rev-vdW-DF2 gives atomic H adsorbed on bare Pt(111) (coverage 0.94 per nm²) a shortest interfacial H-Pt bond, adsorbate H to substrate Pt of 1.87 Å.